DFT results

potassium copper chromium oxide (K3CuCr2O8) in P-3m1 by r²SCAN (remark: doubtful: it includes the strain energy of another functional's geometry) => ΔEf -1.9 eV/atom
NiBr2 in P-3m1, started as octahedral (1T) by PET-OMat-S (machine-learned potential) (remark: doubtful: it includes the strain energy of another functional's geometry) => ΔEf -0.5 eV/atom; vs experiment: formation enthalpy = -212 kJ/mol (CdI2 type)